First-principles data

Mn₅Pt₄Au (space group #123) | HSE12s (remark: not the ground state) | computed VBM–CBM gap: 0.00 eV